First-principles data

Compound, Symmetry, Case, Functional, Remark, Surface energy γ relative to the bulk crystal and gas-phase H2 [J/m^2]
Ge3Si, "I-42d, tetragonal", "(110) slab, slab thickness 15.9 Å, H-passivated", r2SCAN meta-GGA, -, 0.308
SiSn, P-3m1, "(10-10) surface, 14.7 Å film, hydrogen-capped", r2SCAN meta-GGA, -, 0.282
SnGe5, "P2_1/m, monoclinic", "(010) slab, slab thickness 6.2 Å, H-passivated", DFT (PBEsol), -, 0.334
SnGe3, "P2/m, monoclinic", "(100) slab, slab thickness 6.8 Å, H-passivated", PET-OMat-S (machine-learned potential), doubtful: a label or description may not fit the structure that was computed, 0.231
Si3Ge2Sn, Cm, "(010) surface, 8.0 Å film, hydrogen-capped", vdW-DF2, doubtful: it includes the strain energy of another functional's geometry, 0.234
SnSiGe2, Imm2, "(010) surface, 13.6 Å film, hydrogen-capped", HSE06 hybrid DFT, doubtful: it includes the strain energy of another functional's geometry, 0.301
SnGe2, "Imma, orthorhombic", "(110) slab, slab thickness 8.0 Å, H-passivated", HSE06 hybrid DFT, doubtful: it includes the strain energy of another functional's geometry, 0.336
GeSi4, "I4_1/amd, tetragonal", "(001) slab, slab thickness 13.7 Å, H-passivated", DFT (PBEsol), -, 0.459
SiGe, "Cm, monoclinic", "(010) slab, slab thickness 3.9 Å, H-passivated", DFT (PBEsol), -, 0.252
Si, P21/m, "(010) surface, 7.7 Å film, hydrogen-capped", r2SCAN meta-GGA, -, 0.099
Ge5Si, "P2_1/m, monoclinic", "(010) slab, slab thickness 4.0 Å, H-passivated", SCAN, doubtful: it includes the strain energy of another functional's geometry, 0.309
Ge, P42/mnm, "(100) surface, 11.2 Å film, hydrogen-capped", r2SCAN meta-GGA, -, 0.296